DFT results

| crystal | space group | system | theory | result |
|---|---|---|---|---|
| Fe1 Ge4 Mn3 | R3 | at a pressure of 4 GPa | DFT-PBE | lattice constant a 6.651 Å; lattice constant c 8.109 Å; density 8.196 g/cm³; mean distance to the nearest neighbour 2.391 Å |
| PtSeS | P3m1 | +3% biaxial strain in the (0001) plane | r2SCAN+D3(BJ) | lattice constant a 3.744 Å; lattice constant c 14.64 Å; density 8.580 g/cm³; mean distance to the nearest neighbour 2.473 Å; shortest distance from S to its first shell of neighbours 2.436 Å; longest distance from S to its first shell of neighbours 2.447 Å |
| Nb1 O5 Ta1 | C2/m | - | DFT-PBE | lattice constant a 7.724 Å; lattice constant b 7.770 Å; lattice constant c 6.847 Å; density 5.953 g/cm³; mean distance to the nearest neighbour 1.941 Å; β of the conventional cell 106.1 ° |
| C3 Hf1 V4 | P6_3/mmc | +2% axial strain in the [0001] direction | DFT (r2SCAN) | lattice constant a 2.931 Å; lattice constant c 24.33 Å; density 7.676 g/cm³; mean distance to the nearest neighbour 2.153 Å; shortest distance from C to its first shell of neighbours 2.002 Å; longest distance from C to its first shell of neighbours 2.099 Å |